## SSeSi [Pm]
HSE06+D3 results
total energy with respect to the Pmm2-ordered phase: -4.584 meV per atom